| Crystal | Symmetry | System | Method | Remark | Result |
|---|---|---|---|---|---|
| HfF4 surface with (100) orientation | - | reaction Hf(CO)* + CO(g) → Hf(CO)2* at a top Hf atom (originally bonded to 6 F), in-plane supercell area: 1.52 nm2 | rev-vdW-DF2//r2SCAN+rVV10 | not checked against measurements | ΔE_rxn for the ligand-uptake step -0.24 eV |
| missing O atom near the interface of amorphous SiO2 with amorphous InGaZnO4, atomistic model 2 | - | 5.4 Å into the amorphous SiO2 from interface 1, total charge 0, reaction: Si-Si + H2S → Si-SH + H-Si | DFT-r2SCAN | one path at one site in one model; an end point may not be fully relaxed; more than one step, with one saddle converged; not checked against measurements | ETS − E(site⁰) − E(H2S, gas) 2.16 eV |
| amorphous Si3N4 with 4.3×10¹⁴ cm⁻² NH2 and 4.3×10¹⁴ cm⁻² NH | - | reaction N-H* + SiH3(NiPr2) → N-SiH2(NiPr2)* + H2 (SiH3(NiPr2) = (diisopropylamino)silane), 10 Pa gas pressure, 1.16 nm² cell | transition-state theory on optB88-vdW//r2SCAN+rVV10 | r2SCAN+rVV10 missed its lab check on sticking probabilities; a lower path may exist; its edge-sharing tetrahedra may be unusually reactive; one patch of a glass that a learned potential made; the slab has a lower form; with estimated vibrations | decadic logarithm of the rate coefficient in s⁻¹ for reaction out of the adsorbed state at 250 °C -1.7 |
| Si2H6* → 2 SiH3* on (CH3)3CN-precovered Mo(110) (2.9 (CH3)3CN/nm²) | - | periodic surface cell of 1.75 square nanometres | r2SCAN+rVV10//rev-vdW-DF2 | the same calculation in rev-vdW-DF2 missed its lab check on clean surfaces' barriers; it may split as it lands; the path may rise further; only an estimate, as no saddle converged | Ea from the adsorbed reactant 0.22 eV |
| defective TiO2 (structure type α-PbO2) with 1 O missing and 1 Ti substituted by Sr in 8 f.u. | - | most stable configuration found, fully relaxed cell | HSE06 on r2SCAN+rVV10 geometries | the same calculation in r2SCAN+rVV10 missed its lab check; the α-PbO2-type cell is probably only metastable; the α-PbO2-type cell is partly reconstructed; these methods wrongly put other TiO2 phases below rutile; the α-PbO2-type cell's phonons weren't tested | energy difference ΔE relative to the rutile structure 17.6 meV per formula unit |
| La on Mo's site in a stack of amorphous Al2O3 between Mo(110) electrodes | - | 0.8 Å from the outermost electrode layer at interface 1, site with 3 Al + 10 Mo nearest neighbours, areal density 8.9×10¹³ cm⁻² | DFT-r2SCAN | one site in one model; includes a wider rearrangement of the stack; not checked against measurements | formation energy at the electrode's Fermi level (against double hcp La and bcc Mo) 0.42 eV |
| LaF3 surface with (0001) orientation | - | reaction La* + 3 F* → La vacancy + LaF3(g) at a top La atom (originally bonded to 9 F), in-plane supercell area: 1.33 nm2 | rev-vdW-DF2//r2SCAN+rVV10 | not checked against measurements | desorption energy (E_des) of the etch product 5.32 eV |
| aqueous reaction of HF2⁻ and NH4⁺ with Si(NH2)3-N(SiH3)2 (a model cluster for Si3N4) that breaks the Si–N bond | - | with 3 extra water molecules treated explicitly, 1 mol L⁻¹ preassembled etchant, via an associative pathway | LC-ωPBE-D3(BJ)/SMD//B3LYP-D4 | this method missed its lab check | complexation free energy at 25 °C (reactant complex minus separated reactants) 9.7 kJ/mol; Gibbs free energy of the first transition state (Si-F bond formation) relative to the separated reactants at 25 °C 28.4 kJ/mol; ΔG for forming the first intermediate, an adduct, from the separate reactants at 25 °C -28.5 kJ/mol; Gibbs free energy of TS2 (2 H transfers) relative to the separated reactants at 25 °C 2.1 kJ/mol; Gibbs free energy change from the separated reactants to the second intermediate, an adduct, at 25 °C -22.2 kJ/mol; Gibbs energy ΔG of transition state 3 (silicon–fluorine bond formation) at 25 °C with respect to the reactants at infinite separation -6.4 kJ/mol |
| a free-standing (001) film of 6 cation layers cut from β (C2/m) Ga2O3 | - | indexed on a 12.2 × 3.0 × 5.8 Å cell, 2×1 cell, with 5 H2O taken up on each face per 37 Å² cell | r2SCAN+rVV10 | not checked against measurements | cation Bader charge averaged over cation layer 1 on both sides (layer 1 = outermost) 1.95 e; cation Bader charge averaged over cation layer 2 on both sides (layer 1 = outermost) 1.96 e; cation Bader charge averaged over cation layer 3 on both sides (layer 1 = outermost) 1.95 e |
| In-Ga-Zn oxide (amorphous, 1:4:1 metal atomic ratio) | - | O atom (bonded to 2 In and 1 Ga; 2.69 Å from the defect) at an O vacancy (charge 0; the missing O was bonded to 1 In and 2 Ga; nearest metals Ga at 1.3 Å, Ga at 1.6 Å, In at 2.2 Å, In at 3.4 Å and Ga at 3.4 Å) | DFT-r2SCAN | not checked against measurements; a learned potential made the glass; with the core hole its sign may differ | initial-state ΔBE(O 1s) vs. the O mean in the defect-free film -0.23 eV; O 1s binding energy shift without final-state effects, relative to the same atom in the absence of the defect 0.09 eV |
| hydroxylated monoclinic ZrO2(-111) (4.5 bridging OH per nm²) with adsorbed CH3F | - | adsorbed without dissociation, 0.75/nm² | RPBE-D3//r2SCAN+rVV10 | not checked against measurements | adsorption energy E_ads (negative = exothermic) -0.43 eV |
| H-occupied O vacancy in amorphous Ga-Zn oxide with Ga:Zn = 5:1 | - | average over 14 sites with 3 Ga around the site | DFT-HSE06 | a learned potential made the glass; not checked against measurements | lowest single-jump barrier, M–H → M′–H, charge +1 1.44 eV |
| wurtzite Al0.75Sc0.25N in which Hf replaces 8.33% of the cations and C replaces 8.33% of the anions | - | unstressed, disorder represented by a single Al32Sc12Hf4C4N44 quasirandom cell | DFT-PBEsol | the same calculation in r2SCAN+rVV10 missed its lab check | ε∞,⊥ 5.77; ε∞ parallel to c 6.35 |
| methylated amorphous SiO2 (a model of SiOCH), with 2.8 Si-CH3 and 1.4 OH per nm² | - | reaction Mo(cht)(CO)3 → Mo(cht)(CO)2* + CO (Mo(cht)(CO)3 = tricarbonyl(cycloheptatriene)molybdenum), 1.45 nm² cell, gas at 10 Pa | transition-state theory on ωB97M-V//r2SCAN+rVV10 | r2SCAN+rVV10 missed its lab check on sticking probabilities; one patch of a glass that a learned potential made; the slab may have a lower form; with estimated vibrations | Arrhenius activation energy of the reaction from the adsorbed state at 250 °C 1.58 eV; decadic logarithm of the rate coefficient in s⁻¹ for reaction out of the adsorbed state at 250 °C -2.0; log10 of the backward rate constant (s⁻¹) at 250 °C 9.6; log10 of the reaction probability at 250 °C -13.4 |
| bare TiN(100) surface | - | reaction HBpin → C6H12BO2* + H* (by C-H scission, with the H going to the surface's N; HBpin = pinacolborane), 10 Pa gas pressure, 1.16 nm² cell | transition-state theory on optB88-vdW//r2SCAN+rVV10 | r2SCAN+rVV10 missed its lab check on sticking probabilities; the product can fall back, so it assumes a further step that takes 1 s; with estimated vibrations | log10 of the net rate per site in s⁻¹ at 150 °C, ignoring competing reactions -14.5; log10 of the net rate per site in s⁻¹ at 250 °C, ignoring competing reactions -11.6; log10 of the net rate per site in s⁻¹ at 350 °C, ignoring competing reactions -11.2; log10 of the net rate per site in s⁻¹ at 450 °C, ignoring competing reactions -11.4 |
| the reaction Ti(CH2)Cl3* → TiCl3* + CH2* on Si-terminated C54-TiSi2(111) | - | - | optB88-vdW//rev-vdW-DF2 | the same calculation in rev-vdW-DF2 missed its lab check | Ea from the adsorbed reactant 0.24 eV |
| amorphous In-Ga-O with In:Ga = 1:2 | - | Ga atom (bonded to 6 O; 2.85 Å from the defect) at interstitial H (charge -1; as H on metal; nearest metals Ga at 1.8 Å, In at 1.9 Å, In at 2.7 Å, Ga at 2.9 Å and Ga at 3.4 Å) | LAK on r2SCAN geometries | such values missed their lab check; a learned potential made the glass; usually not the lowest form at this charge | nuclear quadrupole coupling constant C_Q of ⁷¹Ga 29.6 MHz |
| oxygen vacancy near the a-HfO2/a-InGaZnO4 interface | - | distance to interface 1 = 0.0 Å, in a-HfO2, nearest neighbors 2 × Hf, 1 × In, 1 × Zn | TASK | one site in one model; shallow levels aren't counted; includes a wider rearrangement of the stack; a lower structure may be missing | thermodynamically stable charge state for all Fermi levels in the gap of amorphous InGaZnO4 2 e |
| the first transition state in the aqueous cleavage of the Si-N bond of Si(OSiH3)(NH2)2-NHSiH3 (a cluster model of silicon oxynitride) by HF2⁻ | - | 3 further explicit waters, etchant at 1 mol/L, associative path; at this point: Si-F forms | B3LYP-D4/C-PCM | - | r(Si–N_leaving) 1.698 angstrom; unsigned wavenumber of the imaginary mode 99 cm^-1; silicon–fluorine separation along the forming bond 2.589 angstrom; angle of the bond being formed to the leaving-group bond 82 ° |
| gas-phase reaction Zn(C2H5)Br → ZnBr + C2H5 | - | - | a collision-limit estimate on ωB97M(2)//PBE0-D3(BJ) with Lindemann falloff | not checked against measurements | upper-limit log10 k (k in s⁻¹) at 300 °C with 100 Pa of N2 as bath gas -8.4 |
| the reaction TiI4* + Al* → TiI3* + AlI* on Al-terminated γ-TiAl(110) | - | - | rev-vdW-DF2 | DFT didn't follow the whole path | TS Ti···I distance (bond cleavage) 2.68 angstrom; I-Al bond length in the transition state (forming bond) 4.38 angstrom; magnitude of the TS imaginary frequency with the slab atoms held fixed 20 cm^-1; transition-state net Bader charge of the adsorbate -1.06 e; ZPE correction to Ea,fwd -0.01 eV |
| gas-phase reaction NbCl5(NH2Me) → NbCl5 + MeNH2 | - | - | a collision-limit estimate on PBE0-D3(BJ) | not checked against measurements | maximum possible log10 k∞ at 200 °C, k∞ in s⁻¹ 5.2; maximum possible log10 k∞ at 300 °C, k∞ in s⁻¹ 7.5; maximum possible log10 k∞ at 400 °C, k∞ in s⁻¹ 9.0 |
| V | Im-3m | N trapped at a vacancy, N next to 5 V | r2SCAN+rVV10 on rescaled r2SCAN geometries | not checked against measurements; run without spin, though r2SCAN would give the crystal moments; a site further from the vacancy may bind it more | vacancy trapping energy of interstitial nitrogen neglecting zero-point energy (positive when trapping is favorable) -0.14 eV; zero-point-corrected vacancy binding energy E_bind of interstitial N (ZPE from r2SCAN, positive when binding is favorable) -0.14 eV |
| Y(C3H2O4)(H2O)5⁺ (aq) | - | capped trigonal prismatic, singlet, ligand bound by 2 carboxyl O; ligand, in any protonation state: malonate | ωB97M-V/SMD//B3LYP-D4 with no outer waters | - | IAO charge on Y 1.50 e; intrinsic atomic orbital charge on the malonate ligand -1.41 e; average IAO charge per water ligand 0.18 e; intrinsic atomic orbital (IAO) charge of the most positive hydrogen 0.439 e |
| Si at the symmetric (11-24)[1-100] tilt GB in Ru (hcp) | - | 1.55 at/nm² of solute | DFT-r2SCAN | this method missed its lab check | segregation energy at the most favorable segregation site, referenced to the lowest-energy bulk Ru site (negative means segregation is favorable) -1.17 eV |
| 2H-MoS2 | P63/mmc | substitutional Y impurity at the Mo site (Y_Mo) | HSE06 + a hydrogenic model with r2SCAN's band mass | not checked against measurements | charge-state transition level (0/-1) referenced to the VBM 0.09 eV; charge-state transition level (0/-1) under the CBM 1.36 eV |
| HfO2:Gd (Pca2₁, 6.25% cation-site substitution, 1.56% of O sites vacant for charge balance) | - | (001) epitaxial film, -1% biaxial strain, alloy modeled by one Hf30Gd2O63 SQS | r2SCAN+rVV10 | - | density ρ 10.464 g/cc; effective IR-active phonon frequency 312 cm^-1 |
| Al | Fm-3m | Cd substituting for Al at an intrinsic stacking fault (ISF) on (111) | PBEsol on rescaled r2SCAN geometries (VASP) | not checked against measurements | segregation energy at the site closest to the fault plane (negative = bound) -0.020 eV |
| the gas-phase reaction ZrCl(OH)3 → Zr(OH)3 + Cl | - | - | a collision-limit estimate on ωB97M-V//PBE0-D3(BJ) | not checked against measurements | maximum possible log10 k∞ at 200 °C, k∞ in s⁻¹ -38.8; maximum possible log10 k∞ at 300 °C, k∞ in s⁻¹ -29.3; maximum possible log10 k∞ at 400 °C, k∞ in s⁻¹ -22.6 |
| cation-codoped polar orthorhombic ZrO2 containing Y (6.25% of cation sites) and Ta (6.25% of cation sites) | - | (001) thin film under 0% epitaxial strain, equal biaxial, one Zr28Y2Ta2O64 SQS supercell, single-domain, Cartesian 1 along the longest lattice vector of the polar cell, 3 along +P with fluorite as the zero of polarization | DFT (LDA) | not checked against measurements | second-order elastic constant C11 395 GPa; second-order elastic constant C22 389 GPa; second-order elastic constant C33 367 GPa; second-order elastic constant C23 133 GPa; second-order elastic constant C13 128 GPa; second-order elastic constant C12 164 GPa |
| gaseous LaCl2I | - | name: dichloroiodolanthanum | ωB97X-D3(BJ) | - | energy of zero-point vibrations 0.061 eV |
| gas-phase dissociation GeCl3(OMe)⁻ → GeCl2(OMe)⁻ + Cl | - | - | ωB97M-V//ωB97X-D3(BJ) | not checked against measurements | energy change on dissociation at 0 K 1.93 eV |